Computed values

[N12] CuGa2Te4 in I-42m, neutral interstitial H atom (H_i), 35-atom host supercell, chemical potentials taken from the elemental phases (remark: doubtful: it includes the strain energy of another functional's geometry): energy of formation = 0.4 eV